crystal	space group	theory	F_vib including zero-point energy at 50 K [meV atom⁻¹]	F_vib including zero-point energy at 100 K [meV atom⁻¹]	F_vib including zero-point energy at 200 K [meV atom⁻¹]	F_vib including zero-point energy at 298 K [meV atom⁻¹]	F_vib including zero-point energy at 600 K [meV atom⁻¹]	F_vib including zero-point energy at 1000 K [meV atom⁻¹]
tetragonal NiBiSr2O6	I4/m, no. 87	r2SCAN+U	53	51	39	18	-84	-276
monoclinic Cs3BAs2	C2/c, no. 15	r2SCAN+rVV10	26	16	-18	-63	-242	-538
Na3AlH6	P21/c	DFT-r2SCAN	121	120	112	99	33	-101
triclinic C10H12FeN6O2PdS4	P-1, no. 2	r2SCAN+rVV10	174	172	163	149	81	-50
triclinic Dy2ZnS2O14Te2	P-1, no. 2	DFT-r2SCAN	78	76	66	48	-39	-208
tetragonal BeZn3S4	I-42m, no. 121	DFT-r2SCAN	48	45	32	10	-97	-297
tetragonal Zr3Ge	P42/n, no. 86	DFT-r2SCAN	28	25	5	-26	-163	-405
Sc3C4	P4/mnc	DFT-r2SCAN	82	82	75	62	-11	-162
orthorhombic La3SbN2	Pmmn, no. 59	DFT-r2SCAN	35	30	9	-22	-159	-399
Al5La3O12 garnet	-	DFT-r2SCAN	75	74	67	54	-20	-174
tetragonal Mo2Nd2O7	I41/a, no. 88	r2SCAN+U	61	59	49	31	-60	-238
monoclinic ZnTiB2O6	P21/c, no. 14	DFT-r2SCAN	98	97	91	80	13	-125